Simulation summary

Within GGA-PBEsol, NiAs-type CrSb (+3.6% isotropic strain within the (10-10) plane) is found to have a c-axis lattice parameter of 5.936 Å, a ρ of 7.174 g/cm3, a nearest-neighbor distance averaged over all atoms of 2.708 Å, a minimum first-shell distance around Cr of 2.708 Å, a first-shell Cr bond distance (max.) of 2.968 Å and a (10-10) out-of-plane strain of -2.996 %. In experiments on unstrained CrSb (NiAs type (B8), P63/mmc), a = 4.12, c = 5.48 Å. In experiments on unstrained CrSb (hexagonal, P63/mmc), the density is 7.11 g/cm³ (298 K).
β-tridymite SiO2 (space group P63/mmc) (-2.4% uniaxial strain along [11-20]) was studied in r²SCAN, where its c-axis lattice parameter equals 8.580 Å, its ρ equals 1.985 g/cm3, its nearest-neighbor distance averaged over all atoms equals 1.597 Å, its minimum first-shell distance around O equals 1.595 Å, its first-shell O bond distance (max.) equals 1.602 Å and its mean transverse normal strain equals 0.781 %. In the lab, unstrained SiO2 (high tridymite, P63/mmc) shows a = 5.03, c = 8.22 Å (high-temperature form) and a density of 2.2 g/cm³ (given as specific gravity).
Within GGA-PBEsol, CdHgS2 (space group P3m1, No. 156) (-1.2% isotropic strain within the (10-10) plane) is found to have a c-axis lattice parameter of 6.669 Å, a ρ of 6.285 g/cm3, a nearest-neighbor distance averaged over all atoms of 2.525 Å, a minimum first-shell distance around S of 2.519 Å, a first-shell S bond distance (max.) of 2.545 Å and a (10-10) out-of-plane strain of 1.384 %.
MgSn7O8 (space group R3m, No. 160) was studied in GGA-PBE (remark: doubtful), where its c-axis lattice parameter equals 100.7 Å.